Calculated properties

According to r2SCAN+D3, fcc gold has a lattice constant a of 4.099 Å. Experimentally, it has a = 4.07 Å (face-centered cubic, 293 K, printed as angstrom, possibly old kX scale).